First-principles data

When SrCu2O3 [Cmmm, orthorhombic] is calculated with r²SCAN, the second-order elastic constant C11 is 292 GPa, the second-order elastic constant C12 is 145 GPa, the second-order elastic constant C13 is 31.7 GPa, the second-order elastic constant C22 is 306 GPa, the second-order elastic constant C23 is 42.4 GPa and the second-order elastic constant C33 is 111 GPa.

When Cu2InSe3 [Cc, monoclinic] is calculated with r²SCAN, the second-order elastic constant C44 is 16.1 GPa, the second-order elastic constant C55 is 18.4 GPa, the second-order elastic constant C66 is 24.5 GPa, the second-order elastic constant C15 is 9.1 GPa, the second-order elastic constant C25 is -8.8 GPa and the second-order elastic constant C35 is 0.4 GPa.

When Fe2P2O7 [P21/c, monoclinic] is calculated with r²SCAN+U, the second-order elastic constant C46 is -11.9 GPa.

When ZnFeGeO4 [P4122] is calculated with r²SCAN+U, the second-order elastic constant C11 is 306 GPa, the second-order elastic constant C12 is 111 GPa, the second-order elastic constant C13 is 144 GPa, the second-order elastic constant C33 is 226 GPa, the second-order elastic constant C44 is 94.1 GPa and the second-order elastic constant C66 is 53.4 GPa.

We ran r²SCAN+rVV10 on C20H16N2O8 [P-1, triclinic] and found that its second-order elastic constant C45 is -0.4 GPa, its second-order elastic constant C46 is -1.9 GPa and its second-order elastic constant C56 is -1.5 GPa.

When HfTiSbAs [P-3m1, trigonal] is calculated with r²SCAN, the second-order elastic constant C11 is 169 GPa, the second-order elastic constant C12 is 78.7 GPa, the second-order elastic constant C13 is 90.3 GPa, the second-order elastic constant C33 is 186 GPa, the second-order elastic constant C44 is 109 GPa and the second-order elastic constant C14 is -6.2 GPa.

We ran r²SCAN on Sr3Ge2B6O16 [P-1, triclinic] and found that its second-order elastic constant C44 is 46.1 GPa, its second-order elastic constant C55 is 71.2 GPa, its second-order elastic constant C66 is 35.7 GPa, its second-order elastic constant C14 is -1.2 GPa, its second-order elastic constant C15 is -0.3 GPa and its second-order elastic constant C16 is 3.5 GPa.

When V5Ru6Ge [P2/m, monoclinic] is calculated with r²SCAN, the second-order elastic constant C11 is 407 GPa, the second-order elastic constant C12 is 181 GPa, the second-order elastic constant C13 is 180 GPa, the second-order elastic constant C22 is 417 GPa, the second-order elastic constant C23 is 184 GPa and the second-order elastic constant C33 is 420 GPa.

When IrSi3P2 [P1, triclinic] is calculated with r²SCAN, the second-order elastic constant C24 is -40.6 GPa, the second-order elastic constant C25 is -25.4 GPa, the second-order elastic constant C26 is 18.4 GPa, the second-order elastic constant C34 is 10.9 GPa, the second-order elastic constant C35 is 11.7 GPa and the second-order elastic constant C36 is -9.9 GPa.

We ran r²SCAN on SrPd5Si2 [Immm, orthorhombic] and found that its second-order elastic constant C11 is 160 GPa, its second-order elastic constant C12 is 89.8 GPa, its second-order elastic constant C13 is 83.8 GPa, its second-order elastic constant C22 is 226 GPa, its second-order elastic constant C23 is 86.6 GPa and its second-order elastic constant C33 is 149 GPa.

When C15 ErPt2 is calculated with r²SCAN, the second-order elastic constant C11 is 266 GPa, the second-order elastic constant C12 is 145 GPa and the second-order elastic constant C44 is 100 GPa.

When CoAlO3 [R-3] is calculated with r²SCAN+U, the second-order elastic constant C11 is 478 GPa, the second-order elastic constant C12 is 165 GPa, the second-order elastic constant C13 is 158 GPa, the second-order elastic constant C33 is 447 GPa, the second-order elastic constant C44 is 177 GPa and the second-order elastic constant C14 is -1.3 GPa.